First-principles data

DFT (r2SCAN) run on Al substituting for Ru at the Σ7 (321)[-111] symmetric tilt grain boundary in CsCl-type RuAl, substituting for Ru 2.1 Å from the boundary plane, one antisite atom per 1.00 nm² (remark: not checked against measurements) finished: segregation energy relative to a substitutional site in bulk RuAl (negative = favorable segregation) = -0.36 eV